the P21/c monoclinic phase of ZrO2 with Nd dopants at 6.25% of cation sites and charge-neutralizing O vacancies at 1.56% of sites (in-plane lattice fixed to the polar phase's (111) plane at +2% biaxial strain, most stable orientation of this phase, one Zr30Nd2O63 special quasirandom structure) was studied in DFT (PBEsol) (remark: not checked against measurements), where its tr(ε^S)/3 (static, relative) equals 22.5, its out-of-plane static dielectric constant (constant strain, long axis ~55° and twofold axis ~55° from the film normal, normal inside the obtuse angle) equals 22.8, its tr(ε∞)/3 equals 5.42, its lowest eigenvalue of the clamped static dielectric tensor equals 19.2, its intermediate principal value of the clamped static dielectric tensor equals 23.4 and its highest principal static k value at fixed strain equals 24.9.

Within DFT-LDA, a periodic (101) heterostructure of rutile-structured TiO2 and HfO2 (3/1 periodicity in cation planes, lattice fixed at its zero-stress parameters, space group P21/c, directions as in ideal rutile, single domain at T = 0 K) (remark: the same calculation in r2SCAN+rVV10 missed its lab check; the rutile cell can't hold a distortion that may lower it; functionals disagree on whether it's polar; undoped rutile TiO2 comes out much too soft) is found to have an average static dielectric constant of 207, an out-of-plane static relative permittivity of 104, a static dielectric constant ε0 in the a direction of 171, a b-axis static k value of 267 and a static permittivity εc of 183.

Si-doped t-Hf0.75Zr0.25O2 (P42/nmc, 6.25% Si on cation sites) (fully relaxed, single Hf23Zr7Si2O64 SQS) was studied in r2SCAN+rVV10 (remark: this method missed its lab check; the tetragonal cell is distorted, and is tetragonal only on average; the cell is held, and may deform if free), where its tr(ε^S)/3 (static, relative) equals 40.3, its lowest eigenvalue of the clamped static dielectric tensor equals 19.4, its intermediate principal value of the clamped static dielectric tensor equals 41.3 and its highest principal static k value at fixed strain equals 60.3.

rock-salt BaO with 2 Mg for Ba in 16 formula units (one quasi-random cell, stress-free, space group Cm, pseudocubic axes a ≤ b ≤ c, single domain at 0 K and fixed strain) was studied in DFT-LDA (remark: the same calculation in r2SCAN+rVV10 missed its lab check; the cell is polar, so this may be a frozen ferroelectric's response), where its average static dielectric constant equals 30.7, its static dielectric constant ε0 in the a direction equals 31.3, its b-axis static k value equals 31.3 and its static permittivity εc equals 29.6.